First-principles data

crystal  space group  case  functional  remark  result
Cr₂Ti₄TaNbN₈  C2/m, No. 12  -  r2SCAN meta-GGA  -  volumetric mass density 7.263 g/cm³; mean nearest-neighbour distance 2.116 Å; unit-cell parameter a 10.42 Å; b lattice parameter 6.045 Å; c-axis length 6.039 Å; cell angle beta (conventional cell) 125.0 °
intermetallic Ag₅Al₃  R3m, No. 160  cadmium-on-silver substitution (Cd_Ag) (site 4 of 5), 1-in-20 replacement  MS1  doubtful  electronic density of states near the Fermi level (within about 0.4 eV) 0.269 states/eV per atom